| Compound | Symmetry | Case | Method | Remark | Ionization potential (IP) [eV] | experimental value |
|---|---|---|---|---|---|---|
| chromium sulfide chloride | P3m1, No. 156 | 2D slab, 3-layer | HLE17 | doubtful | 7.9 | - |
| BTO | P21/m, No. 11 | (001) surface plane, 18.9 Å slab | r²SCAN | - | 5.4 | - |
| FrRb2TaTe4 | I-42m | (001) surface, 9.2 Å film | GGA-PBEsol | - | 4.8 | - |
| zirconium trisulfide | - | 2D slab | SCAN | - | 6.3 | - |
| Ba4Bi2O | I4mm, No. 107 | (100) surface plane, 10.4 Å slab | GGA-PBEsol | - | 2.3 | - |
| In6P5As | C2, No. 5 | (100) surface plane, 6.3 Å slab | DFT-LDA | - | 5.3 | - |
| ScTlGeBr6 | P312, No. 149 | (11-20) surface plane, 3.5 Å slab | HSE | - | 7.1 | - |
| ZrBrCl | P21/m, No. 11 | 2D slab, 1-layer-thick film | mBEEF | - | 4.9 | - |
| BaZnTiSe4 | P4/nbm | (101) surface, 9.6 Å film | DFT-LDA | - | 5.3 | - |
| copper indium sulfide | Pnma, No. 62 | (100) surface plane, 19.2 Å slab | HSE | - | 6.5 | CuInS2 (I-42d): ionisation energy 5.05 eV |
| NiS2 | - | Pt substituting for Ni in a sheet, 1 in 8 | r2SCAN+rVV10 | - | 5.5 | - |
| HgZnSeTe | Pmn21, No. 31 | (100) surface plane, 8.5 Å slab | r2SCAN+SOC | - | 5.4 | - |
| Sr2AsCl | R-3m, No. 166 | (11-20) surface plane, 8.9 Å slab | HISS | - | 4.0 | - |
| zircon-type lutetium orthovanadate | I41/amd, No. 141 | (100) surface plane, 3.5 Å slab | r2SCAN+D3(BJ)-ATM | - | 7.4 | - |
| LiSnAs | R-3m, No. 166 | (10-11) surface plane, 14.4 Å slab | r²SCAN | - | 3.8 | - |
| Pb3S2Se | P21/m, No. 11 | (010) surface plane, 12.0 Å slab | GAM | - | 4.3 | - |
| wolframite-type MgWO4 | P2/c | (001) surface, 9.9 Å film | LAK | - | 7.6 | - |
| RbNaHg2Br6 | R-3, No. 148 | (11-20) surface plane, 10.7 Å slab | r²SCAN | doubtful: the cells may differ in a second way, such as a distortion that only some of them made, so their differences needn't come from the stated change | 7.0 | - |
| KBaSb | F-43m | (110) surface, 14.4 Å film | HISS | - | 3.4 | - |
| Mn2ZnO6 | P-31m, No. 162 | (10-11) surface plane, 11.9 Å slab | HSE | doubtful | 7.6 | - |
| BaAg2SiSe2Te2 | C2 | (100) surface, 3.7 Å film | HSE | - | 5.8 | - |
| HgSnS | P21/m | (010) surface, 9.9 Å film | HSE | - | 4.2 | - |
| ScInS3 | - | neutral S vacancy defect (next to 2 In and 1 Sc) in a sheet, 20-atom supercell | HSE | doubtful | 6.8 | - |
| RbMgMnCl6 | C2, No. 5 | (100) surface plane, 13.0 Å slab | HSEsol | - | 8.0 | - |
| Mg2Cd3S4Te | R3m | (11-20) surface, 8.3 Å film | DFT-LDA | - | 5.9 | - |
| Mg3S2Se | Immm, No. 71 | (100) surface plane, 9.3 Å slab | MS-PBEl | - | 5.0 | - |
| Ba3IrO6 | C2/m, No. 12 | (010) surface plane, 9.0 Å slab | r²SCAN | not the ground state; doubtful: the cells may differ in a second way, such as a distortion that only some of them made, so their differences needn't come from the stated change | 4.1 | - |
| Ga2AlSb3 | P63mc, No. 186 | (10-10) surface plane, 7.5 Å slab | HISS+SOC | - | 5.2 | - |
| Cd4HgS2Se3 | R3m | (11-20) surface, 8.5 Å film | BLYP | - | 5.5 | - |
| TlGaO2 | Ima2, No. 46 | (010) surface plane, 8.0 Å slab | r²SCAN | - | 4.8 | - |
| BaHfWN4 | P21/m, No. 11 | (110) surface plane, 7.9 Å slab | mTASK | - | 3.3 | - |
| YAgS2 | - | slab model of the (001) surface, thickness: approx. 12 Å, indexing: ordered cell, substitution: Te for outermost S | r²SCAN | - | 5.8 | - |